{"compound": "Ge2CO2", "space_group": "I-4m2", "method": "PBE+D3(BJ)", "lattice constant a [Å]": 3.139, "lattice constant c [Å]": 12.44}
{"compound": "BiSbS3", "system": "2D sheet", "method": "GGA-PBE", "lattice constant a [Å]": 6.926, "lattice constant b [Å]": 11.98, "mean distance to the nearest neighbour [Å]": 2.708, "height between the outermost atoms [Å]": 6.583, "mean distance from S to its 3 nearest neighbours [Å]": 2.781}
{"compound": "Ge3Si", "space_group": "R3m", "system": "Sb substituting for Si, 1 in 7", "method": "GGA-PBEsol", "lattice constant a [Å]": 4.016, "lattice constant c [Å]": 19.62, "mean distance from the doped site to its 4 nearest neighbours [Å]": 2.652, "change in volume per atom [%]": 3.003}
{"compound": "Sc2AlN3", "space_group": "Immm", "system": "substitutional Pb on the Sc site, substituted fraction x = 1/10", "method": "GGA-PBE", "lattice constant a [Å]": 3.096, "lattice constant b [Å]": 4.555, "lattice constant c [Å]": 9.323, "mean distance from the doped site to its 6 nearest neighbours [Å]": 2.382, "change in volume per atom [%]": 3.287}